DFT results

When an isolated slab with 6 metal-atom layers built from bulk P21/c ZrO<sub>2</sub> in the (-111) orientation (bare, doped with 1 Ge for Zr per 44 Å² cell, dopants in the second cation layer) is calculated with r2SCAN on r2SCAN+rVV10 geometries (remark: the same calculation in r2SCAN+rVV10 missed its lab check), the segregation energy from the film's middle (negative if favorable) is -0.036 eV per Ge.